* RbFeS2 [C2/c]: r2SCAN+rVV10 bulk elastic modulus 23 GPa
* monoclinic C10H18N2O6Zn2 [P21/c]: HSE06 theoretical minimum vertical gap between the valence and conduction bands 6.40 eV, theoretical fundamental gap including spin–orbit effects 6.40 eV
* tetragonal GeMgRb2Te4 [I-42m]: HSE06 theoretical minimum vertical gap between the valence and conduction bands 1.66 eV, theoretical fundamental gap including spin–orbit effects 1.26 eV, theoretical direct gap E_g,dir with spin-orbit coupling included 1.64 eV
* orthorhombic Pt6Rh5Zn [Immm]: r2SCAN plasma energy 4.22 eV, rms band velocity at the Fermi level 2.88 ×10⁵ m/s, product of resistivity and mean free path 9.14 ×10⁻¹⁶ Ω m², minimum unscreened plasma frequency 3.76 eV, largest principal value of ω_p 4.46 eV, ρλ product along the best axis 8.25 ×10⁻¹⁶ Ω m²
* tetragonal FePd12Zr3 [P4/mmm]: r2SCAN N(E_F) 0.11 per eV per atom
* tetragonal Mg14MnO16Zn [P4/mmm]: r2SCAN+U shifted to the HSE06 gap refractive index n (λ → ∞) 1.74, ε_inf 3.02, refractive index at 589 nm 1.76, optical anisotropy Δn in the long-wavelength limit 0.009, 589 nm birefringence 0.010, V_d 56
* NdCoAl4 [Pmma]: r2SCAN (remark: metallic, and in good metals electrons carry most of the heat) carrier thermal conductivity at 300 K according to the Wiedemann–Franz law 11 W/(m K), Pugh ratio (K/G) 1.36, longitudinal speed of sound 6.28 km s⁻¹, shear-wave speed c_s 3.83 km s⁻¹, Debye sound velocity v_D 4.23 km s⁻¹, Debye temperature (Θ_D) 485 K, amorphous limit of the lattice thermal conductivity 1.1 W/(m K)
* perovskite-type BPrRh3: r2SCAN (remark: metallic, and in good metals electrons carry most of the heat) Pugh ratio (K/G) 2.24, longitudinal speed of sound 5.39 km s⁻¹, shear-wave speed c_s 2.85 km s⁻¹, Debye sound velocity v_D 3.19 km s⁻¹, Debye temperature (Θ_D) 382 K, amorphous limit of the lattice thermal conductivity 1.0 W/(m K)
* monoclinic NbSb4Ta [Cm], 121Sb Mössbauer spectrum: r2SCAN mean IS (vs. InSb) 0.24 mm/s
* Fe2Ni5Rh5 [C2/m]: r2SCAN saturation magnetisation μ_0M_s 1.14 T, spin polarization at the Fermi level -29 %
* Pt2MnSi [Cmcm]: r2SCAN bare Drude plasma energy 4.74 eV, lowest bare plasma energy over all polarisations 3.82 eV, solar absorptance α_s (opaque) 49 %, T_lum (film thickness 10 nm) 25 %, mean imaginary dielectric constant ε₂ due to interband transitions at wavelengths of 800 to 2500 nm 15
* Rb2SiSe4 [C2/m]: HSE06 theoretical minimum vertical gap between the valence and conduction bands 2.74 eV, theoretical fundamental gap including spin–orbit effects 2.66 eV
* orthorhombic As2Ba2Mg [Ibam]: r2SCAN+rVV10 distance between the nearest magnesium and arsenic atoms 2.68 Å, distance between the nearest barium and arsenic atoms 3.33 Å
* monoclinic LiNa2PaS4 [P2/m]: r2SCAN electronic band gap at the r2SCAN level without SOC 1.81 eV
* SrLaCuOsO6 [P1]: r2SCAN E_form -2.19 eV/atom
* La3Pt3Zn [Cmcm]: r2SCAN spectral width of the hyperbolic regime 0.00 eV, mean imaginary dielectric constant ε₂ due to interband transitions at wavelengths of 800 to 2500 nm 40
* Zr2Pt2Bi [P4/mbm]: r2SCAN average net Bader charge per Zr atom 1.75 e, average net Bader charge per Pt atom -1.65 e, average net Bader charge per Bi atom -0.20 e
* monoclinic Bi3SbSe3 [P21/m]: r2SCAN+rVV10 V_zz at the Sb nucleus -3.03 ×10²¹ V/m², asymmetry parameter of the electric field gradient at Sb 0.45, absolute value of the nuclear quadrupole coupling constant of antimony 39.8 MHz, highest nuclear quadrupole resonance frequency of antimony 11.5 MHz
* orthorhombic AlSc14Zr [Amm2]: r2SCAN V_zz at the Zr nucleus 3.90 ×10²¹ V/m², asymmetry parameter of the electric field gradient at Zr 0.36, absolute value of the nuclear quadrupole coupling constant of zirconium 16.6 MHz, highest nuclear quadrupole resonance frequency of zirconium 4.86 MHz, V_zz at the Al nucleus -2.43 ×10²¹ V/m², asymmetry parameter of the electric field gradient at Al 0.27
* orthorhombic Ge2IrLa2Rh [Pmc21]: r2SCAN ε_1 at 633 nm 2.9, imaginary part of the dielectric constant at a wavelength of 633 nm 14
* monoclinic Ca2GaO6Rh [P21/c]: r2SCAN Pugh ratio (K/G) 2.27, longitudinal speed of sound 7.33 km s⁻¹, shear-wave speed c_s 3.86 km s⁻¹, Debye sound velocity v_D 4.32 km s⁻¹, Debye temperature (Θ_D) 576 K, amorphous limit of the lattice thermal conductivity 1.7 W/(m K)
* Li7CuSi2 [Pnma]: r2SCAN G 22.3 GPa, Young's modulus (Y) 56.0 GPa, ν 0.25, crystal density 1.87 g/cm^3, bulk modulus B 37.9 GPa, universal anisotropic index 1.8
* triclinic CoF12P2 [P-1]: r2SCAN+U+rVV10 average net Bader charge per Co atom 1.62 e, average net Bader charge per P atom 3.99 e, average net Bader charge per F atom -0.80 e
* monoclinic O11P2Te3 [P21/c]: r2SCAN conduction-band effective mass 2.20 mₑ